DFT results

HSE06+D3 run on Ge2H4O2SSe (Pc), at 1 GPa finished: d_max from H to its first coordination shell = 1.518 Å, volumetric change = -6.034 %
rVV10 run on C15H15N3O2 (P-1), under an applied pressure of 3 GPa finished: d_max from H to its first coordination shell = 1.101 Å, volumetric change = -12.80 %